Simulation summary

Formula & Space group & Method & Result \\
\hline
CoIrNb & P6_3/mmc, no. 194 & BEEF-vdW & elastic constant C33 474.4 GPa; elastic constant C44 94.06 GPa; Poisson's ratio (Hill average) 0.307; longitudinal speed of sound in a polycrystal 5.485 km/s; transverse speed of sound in a polycrystal 2.897 km/s; elastic Debye temperature 398.4 K \\
Si3C2Sn & P3m1, no. 156 & r²SCAN+D3(BJ)-ATM+SOC & density of states within about 0.4 eV of the Fermi level 0.108 states/eV per atom \\